## CuTaO$_{3}$ (No. 62), electron carriers
HSE06 with spin–orbit coupling results
900 K Seebeck coefficient when doped to 1e+18 carriers per cubic centimeter: -757 μV K⁻¹
900 K Seebeck coefficient when doped to 1e+19 carriers per cubic centimeter: -558 μV K⁻¹
900 K Seebeck coefficient when doped to 1e+20 carriers per cubic centimeter: -362 μV K⁻¹
900 K Seebeck coefficient when doped to 1e+21 carriers per cubic centimeter: -171 μV K⁻¹

## vacancy-ordered double perovskite cesium hexabromotellurate (No. 225), hole carriers
HSE06 with spin–orbit coupling results
900 K Seebeck coefficient when doped to 1e+18 carriers per cubic centimeter: 752 μV K⁻¹
900 K Seebeck coefficient when doped to 1e+19 carriers per cubic centimeter: 554 μV K⁻¹
900 K Seebeck coefficient when doped to 1e+20 carriers per cubic centimeter: 355 μV K⁻¹
900 K Seebeck coefficient when doped to 1e+21 carriers per cubic centimeter: 149 μV K⁻¹

## Cu$_{2}$HgSiSe$_{2}$S$_{2}$ (No. 42), electron carriers
r²SCAN with spin–orbit coupling results
remark: The undoped crystal's own electrons and holes change the coefficient by 10 μV/K or more up to 10¹⁸ per cm³ at 600 K and up to 10¹⁹ at 900 K, and the second set's often at heavier doping and lower temperature too. Those values hang on the gap, and on giving electrons and holes the same relaxation time. r2SCAN usually makes a gap too narrow. HSE06 gives these bands a gap of 1.30 eV
900 K Seebeck coefficient when doped to 1e+18 carriers per cubic centimeter: -245 μV K⁻¹
900 K Seebeck coefficient when doped to 1e+19 carriers per cubic centimeter: -266 μV K⁻¹
900 K Seebeck coefficient when doped to 1e+20 carriers per cubic centimeter: -159 μV K⁻¹

## Sr$_{2}$Bi$_{2}$O$_{5}$ (No. 11), hole carriers
HSE06 with spin–orbit coupling results
900 K Seebeck coefficient when doped to 1e+18 carriers per cubic centimeter: 751 μV K⁻¹
900 K Seebeck coefficient when doped to 1e+19 carriers per cubic centimeter: 552 μV K⁻¹
900 K Seebeck coefficient when doped to 1e+20 carriers per cubic centimeter: 355 μV K⁻¹
900 K Seebeck coefficient when doped to 1e+21 carriers per cubic centimeter: 166 μV K⁻¹

## cristobalite-type boron arsenate, hole carriers
HSE06 with spin–orbit coupling results
900 K Seebeck coefficient when doped to 1e+18 carriers per cubic centimeter: 889 μV K⁻¹
900 K Seebeck coefficient when doped to 1e+19 carriers per cubic centimeter: 691 μV K⁻¹
900 K Seebeck coefficient when doped to 1e+20 carriers per cubic centimeter: 493 μV K⁻¹
900 K Seebeck coefficient when doped to 1e+21 carriers per cubic centimeter: 295 μV K⁻¹

## molybdite (molybdenum(VI) oxide), hole carriers
HSE06 with spin–orbit coupling results
900 K Seebeck coefficient when doped to 1e+18 carriers per cubic centimeter: 776 μV K⁻¹
900 K Seebeck coefficient when doped to 1e+19 carriers per cubic centimeter: 578 μV K⁻¹
900 K Seebeck coefficient when doped to 1e+20 carriers per cubic centimeter: 380 μV K⁻¹
900 K Seebeck coefficient when doped to 1e+21 carriers per cubic centimeter: 187 μV K⁻¹

## InGaAlSb$_{3}$ (No. 44), hole carriers
r²SCAN with spin–orbit coupling results
remark: The undoped crystal's own electrons and holes change the coefficient by 10 μV/K or more up to 10¹⁸ per cm³ at 600 K and up to 10¹⁹ at 900 K, and the second set's often at heavier doping and lower temperature too. Those values, of which some even have their sign reversed, hang on the gap, and on giving electrons and holes the same relaxation time. r2SCAN usually makes a gap too narrow. HSE06 gives these bands a gap of 0.72 eV
900 K Seebeck coefficient when doped to 1e+18 carriers per cubic centimeter: -11 μV K⁻¹
900 K Seebeck coefficient when doped to 1e+19 carriers per cubic centimeter: 344 μV K⁻¹
900 K Seebeck coefficient when doped to 1e+20 carriers per cubic centimeter: 192 μV K⁻¹
900 K Seebeck coefficient when doped to 1e+21 carriers per cubic centimeter: 67 μV K⁻¹

## Sr3(BO3)2 (R-3c), holes
r²SCAN with spin–orbit coupling results
900 K Seebeck coefficient when doped to 1e+18 carriers per cubic centimeter: 804 μV K⁻¹
900 K Seebeck coefficient when doped to 1e+19 carriers per cubic centimeter: 606 μV K⁻¹
900 K Seebeck coefficient when doped to 1e+20 carriers per cubic centimeter: 408 μV K⁻¹
900 K Seebeck coefficient when doped to 1e+21 carriers per cubic centimeter: 209 μV K⁻¹

## Zn$_{2}$GaO$_{2}$N (No. 36), electron carriers
HSE06 with spin–orbit coupling results
900 K Seebeck coefficient when doped to 1e+18 carriers per cubic centimeter: -447 μV K⁻¹
900 K Seebeck coefficient when doped to 1e+19 carriers per cubic centimeter: -254 μV K⁻¹
900 K Seebeck coefficient when doped to 1e+20 carriers per cubic centimeter: -96 μV K⁻¹

## beta-magnesium molybdate, hole carriers
r²SCAN with spin–orbit coupling results
remark: The holes are so heavy that they may hop rather than move in bands, which the calculation assumes
900 K Seebeck coefficient when doped to 1e+18 carriers per cubic centimeter: 870 μV K⁻¹
900 K Seebeck coefficient when doped to 1e+19 carriers per cubic centimeter: 672 μV K⁻¹
900 K Seebeck coefficient when doped to 1e+20 carriers per cubic centimeter: 474 μV K⁻¹
900 K Seebeck coefficient when doped to 1e+21 carriers per cubic centimeter: 279 μV K⁻¹

## ThNBr (thorium nitride bromide) (No. 129), hole carriers
HSE06 with spin–orbit coupling results
900 K Seebeck coefficient when doped to 1e+18 carriers per cubic centimeter: 805 μV K⁻¹
900 K Seebeck coefficient when doped to 1e+19 carriers per cubic centimeter: 607 μV K⁻¹
900 K Seebeck coefficient when doped to 1e+20 carriers per cubic centimeter: 408 μV K⁻¹
900 K Seebeck coefficient when doped to 1e+21 carriers per cubic centimeter: 212 μV K⁻¹

## Cu3N (Pm-3m), electrons
r²SCAN with spin–orbit coupling results
remark: The undoped crystal's own electrons and holes change the coefficient by 10 μV/K or more up to 10¹⁸ per cm³ at 300 K, up to 10¹⁹ at 600 K and up to 10²⁰ at 900 K, and the second set's often at heavier doping and lower temperature too. Those values hang on the gap, and on giving electrons and holes the same relaxation time. r2SCAN usually makes a gap too narrow. HSE06 gives these bands a gap of 0.76 eV
900 K Seebeck coefficient when doped to 1e+18 carriers per cubic centimeter: -150 μV K⁻¹
900 K Seebeck coefficient when doped to 1e+19 carriers per cubic centimeter: -163 μV K⁻¹
900 K Seebeck coefficient when doped to 1e+20 carriers per cubic centimeter: -185 μV K⁻¹
900 K Seebeck coefficient when doped to 1e+21 carriers per cubic centimeter: -73 μV K⁻¹

## Na$_{2}$CaP$_{2}$O$_{7}$ (sodium calcium pyrophosphate) (No. 2), electron carriers
HSE06 with spin–orbit coupling results
900 K Seebeck coefficient when doped to 1e+18 carriers per cubic centimeter: -555 μV K⁻¹
900 K Seebeck coefficient when doped to 1e+19 carriers per cubic centimeter: -358 μV K⁻¹
900 K Seebeck coefficient when doped to 1e+20 carriers per cubic centimeter: -173 μV K⁻¹

## hexagonal B2 Ir3 Tb1 (P6/mmm), conduction-band electrons
r²SCAN with spin–orbit coupling results
remark: The undoped crystal's own electrons and holes change the coefficient by 10 μV/K or more up to 10²¹ per cm³ at 300 K, up to 10²¹ at 600 K and up to 10²¹ at 900 K, and the second set's often at heavier doping and lower temperature too. Those values hang on the overlap, and on giving electrons and holes the same relaxation time. r2SCAN can close a real gap. In the DFT code and without spin-orbit coupling, HSE06 gives these bands no gap
900 K Seebeck coefficient when doped to 1e+18 carriers per cubic centimeter: -28 μV K⁻¹
900 K Seebeck coefficient when doped to 1e+19 carriers per cubic centimeter: -28 μV K⁻¹
900 K Seebeck coefficient when doped to 1e+20 carriers per cubic centimeter: -28 μV K⁻¹
900 K Seebeck coefficient when doped to 1e+21 carriers per cubic centimeter: -28 μV K⁻¹

## ZnGeAsP (No. 24), hole carriers
HSE06 with spin–orbit coupling results
900 K Seebeck coefficient when doped to 1e+18 carriers per cubic centimeter: 642 μV K⁻¹
900 K Seebeck coefficient when doped to 1e+19 carriers per cubic centimeter: 445 μV K⁻¹
900 K Seebeck coefficient when doped to 1e+20 carriers per cubic centimeter: 258 μV K⁻¹
900 K Seebeck coefficient when doped to 1e+21 carriers per cubic centimeter: 110 μV K⁻¹

## CoGeS (P21/c), holes
r²SCAN with spin–orbit coupling results
remark: The undoped crystal's own electrons and holes change the coefficient by 10 μV/K or more up to 10¹⁸ per cm³ at 300 K, up to 10²⁰ at 600 K and up to 10²⁰ at 900 K, and the second set's often at heavier doping and lower temperature too. Those values hang on the gap, and on giving electrons and holes the same relaxation time. r2SCAN usually makes a gap too narrow. HSE06 gives these bands a gap of 0.39 eV
900 K Seebeck coefficient when doped to 1e+18 carriers per cubic centimeter: 100 μV K⁻¹
900 K Seebeck coefficient when doped to 1e+19 carriers per cubic centimeter: 106 μV K⁻¹
900 K Seebeck coefficient when doped to 1e+20 carriers per cubic centimeter: 150 μV K⁻¹
900 K Seebeck coefficient when doped to 1e+21 carriers per cubic centimeter: 132 μV K⁻¹

## Ba$_{3}$Ge$_{2}$N$_{2}$ (No. 11), hole carriers
r²SCAN with spin–orbit coupling results
remark: The undoped crystal's own electrons and holes change the coefficient by 10 μV/K or more up to 10²¹ per cm³ at 300 K, up to 10²¹ at 600 K and up to 10²¹ at 900 K, and the second set's often at heavier doping and lower temperature too. Those values, of which some even have their sign reversed, hang on the overlap, and on giving electrons and holes the same relaxation time. r2SCAN can close a real gap. HSE06 gives these bands no gap
900 K Seebeck coefficient when doped to 1e+18 carriers per cubic centimeter: -22 μV K⁻¹
900 K Seebeck coefficient when doped to 1e+19 carriers per cubic centimeter: -22 μV K⁻¹
900 K Seebeck coefficient when doped to 1e+20 carriers per cubic centimeter: -23 μV K⁻¹
900 K Seebeck coefficient when doped to 1e+21 carriers per cubic centimeter: -35 μV K⁻¹

## α-strontium orthophosphate, hole carriers
HSE06 with spin–orbit coupling results
900 K Seebeck coefficient when doped to 1e+18 carriers per cubic centimeter: 830 μV K⁻¹
900 K Seebeck coefficient when doped to 1e+19 carriers per cubic centimeter: 632 μV K⁻¹
900 K Seebeck coefficient when doped to 1e+20 carriers per cubic centimeter: 434 μV K⁻¹
900 K Seebeck coefficient when doped to 1e+21 carriers per cubic centimeter: 239 μV K⁻¹

## cubic double perovskite barium zinc tungstate, electron carriers
r²SCAN with spin–orbit coupling results
900 K Seebeck coefficient when doped to 1e+18 carriers per cubic centimeter: -791 μV K⁻¹
900 K Seebeck coefficient when doped to 1e+19 carriers per cubic centimeter: -593 μV K⁻¹
900 K Seebeck coefficient when doped to 1e+20 carriers per cubic centimeter: -395 μV K⁻¹
900 K Seebeck coefficient when doped to 1e+21 carriers per cubic centimeter: -199 μV K⁻¹

## Ba$_{2}$SrO$_{3}$ (No. 70), hole carriers
HSE06 with spin–orbit coupling results
900 K Seebeck coefficient when doped to 1e+18 carriers per cubic centimeter: 813 μV K⁻¹
900 K Seebeck coefficient when doped to 1e+19 carriers per cubic centimeter: 614 μV K⁻¹
900 K Seebeck coefficient when doped to 1e+20 carriers per cubic centimeter: 416 μV K⁻¹
900 K Seebeck coefficient when doped to 1e+21 carriers per cubic centimeter: 218 μV K⁻¹

## ordered BaSe$_{0.75}$S$_{0.25}$ (No. 166), hole carriers
r²SCAN with spin–orbit coupling results
900 K Seebeck coefficient when doped to 1e+18 carriers per cubic centimeter: 736 μV K⁻¹
900 K Seebeck coefficient when doped to 1e+19 carriers per cubic centimeter: 538 μV K⁻¹
900 K Seebeck coefficient when doped to 1e+20 carriers per cubic centimeter: 342 μV K⁻¹
900 K Seebeck coefficient when doped to 1e+21 carriers per cubic centimeter: 166 μV K⁻¹

## Al$_{2}$O$_{3}$ (aluminum oxide) (No. 12), electron carriers
r²SCAN with spin–orbit coupling results
900 K Seebeck coefficient when doped to 1e+18 carriers per cubic centimeter: -518 μV K⁻¹
900 K Seebeck coefficient when doped to 1e+19 carriers per cubic centimeter: -321 μV K⁻¹
900 K Seebeck coefficient when doped to 1e+20 carriers per cubic centimeter: -140 μV K⁻¹

## marcasite-type RuTe2 (Pnnm), holes
HSE06 with spin–orbit coupling results
900 K Seebeck coefficient when doped to 1e+18 carriers per cubic centimeter: 524 μV K⁻¹
900 K Seebeck coefficient when doped to 1e+19 carriers per cubic centimeter: 379 μV K⁻¹
900 K Seebeck coefficient when doped to 1e+20 carriers per cubic centimeter: 196 μV K⁻¹
900 K Seebeck coefficient when doped to 1e+21 carriers per cubic centimeter: 81 μV K⁻¹

## Ag2InGaS4 (I-4), holes
HSE06 with spin–orbit coupling results
900 K Seebeck coefficient when doped to 1e+18 carriers per cubic centimeter: 753 μV K⁻¹
900 K Seebeck coefficient when doped to 1e+19 carriers per cubic centimeter: 555 μV K⁻¹
900 K Seebeck coefficient when doped to 1e+20 carriers per cubic centimeter: 359 μV K⁻¹
900 K Seebeck coefficient when doped to 1e+21 carriers per cubic centimeter: 178 μV K⁻¹